First-principles data

When the homogeneous gas-phase protolytic reaction between AlH(CH3)(NH2) and NH3 producing AlH(NH2)2 and CH4 is calculated with r²SCAN-D4//ωB97X-D3(BJ), the enthalpy change of the reaction at 298 K is -92.8 kJ mol⁻¹.
We ran ωB97M-V//ωB97X-D3(BJ) on the gas-phase abstraction pathway from Ga(C2H5)3 + O to Ga(C2H4)(C2H5)2 + OH and found that its enthalpy change of the reaction at 298 K is -57.6 kJ mol⁻¹, its reaction Gibbs free energy (T = 100 °C, p = 1 bar) is -65.7 kJ mol⁻¹, its reaction Gibbs free energy (T = 200 °C, p = 1 bar) is -68.7 kJ mol⁻¹, its reaction Gibbs free energy (T = 300 °C, p = 1 bar) is -71.9 kJ mol⁻¹ and its reaction Gibbs free energy (T = 400 °C, p = 1 bar) is -75.3 kJ mol⁻¹.
We ran ωB97M-V//ωB97X-D3(BJ) on the gas-phase protolysis Pt(CH3)2(cod) + HBr → Pt(CH3)(cod)Br + CH4 (cod: 1,5-cyclooctadiene) (remark: this method missed its lab check on transition metals' reaction enthalpies) and found that its enthalpy change of the reaction at 298 K is -141.7 kJ mol⁻¹, its reaction Gibbs free energy (T = 100 °C, p = 1 bar) is -140.2 kJ mol⁻¹, its reaction Gibbs free energy (T = 200 °C, p = 1 bar) is -139.3 kJ mol⁻¹, its reaction Gibbs free energy (T = 300 °C, p = 1 bar) is -138.1 kJ mol⁻¹ and its reaction Gibbs free energy (T = 400 °C, p = 1 bar) is -136.7 kJ mol⁻¹.
When the gas-phase protolysis Hf(CH3O)4 + HI → Hf(CH3O)3I + CH3OH is calculated with CCSD(T)//ωB97X-D3(BJ) (remark: the same calculation in ωB97M-V missed its lab check on transition metals' reaction enthalpies), the enthalpy change of the reaction at 298 K is -27.6 kJ mol⁻¹.